DFT results

* PtSeTe (space group P3m1, no. 156), As_{Se} defect, substituted fraction x = 1/9: DFT-PBE (remark: doubtful: it includes the strain energy of another functional's geometry) energy of substitution 0.18 eV
* ordered Ta0.5Nb0.5C (space group P3m1, no. 156), Ti_{Ta} defect (site 1 of 3), substituted fraction x = 1/12: PET-OMAD-S (machine-learned potential) energy of substitution -0.87 eV
* Ca3AsCl3 (space group Pm-3m, no. 221), S_{Cl} defect, substituted fraction x = 1/12: DFT (LDA) energy of substitution 2.23 eV
* GaSc2Al3N6 (space group Amm2, no. 38), Si_{N} defect (site 4 of 6), substituted fraction x = 1/12: SevenNet-0 (machine-learned potential) energy of substitution 5.36 eV
* BiSbSe2I2 (space group Pmn21, no. 31), Te_{Se} defect (next to 1 Bi and 2 Sb), substituted fraction x = 1/8: PBE+D3(BJ) energy of substitution 0.36 eV
* Sn3S5Se (space group P3m1), P substituting for Se, 1 in 4: PBE+D3(BJ) (remark: doubtful) energy of substitution 1.78 eV
* chalcopyrite silver gallium telluride, Sn_{Ga} defect, substituted fraction x = 1/8: DFT-PBEsol (remark: doubtful) energy of substitution 0.93 eV
* ZrTi2N3 (space group P-3m1, no. 164), Ta_{Zr} defect, substituted fraction x = 1/4: DFT-PBEsol energy of substitution 1.38 eV
* ordered BiI0.75Br0.25 (space group Cm, no. 8), Pb_{Bi} defect (site 3 of 4), substituted fraction x = 1/12: PBE+D3(BJ) (remark: doubtful) energy of substitution 0.01 eV
* GaAl2P3 (space group C222, no. 21), Sn_{Al} defect (site 1 of 3), substituted fraction x = 1/8: DFT-PBE (remark: doubtful: it includes the strain energy of another functional's geometry) energy of substitution 2.14 eV
* ZrNb3C4 (space group R-3m), N substituting for C (next to 6 Nb), 1 in 16: DFT-PBE (remark: doubtful: it includes the strain energy of another functional's geometry) energy of substitution -1.05 eV
* ordered Ga0.125Al0.875N (space group Cmmm, no. 65), Cd_{Al} defect (site 1 of 4), substituted fraction x = 1/14: DFT-PBEsol energy of substitution 6.65 eV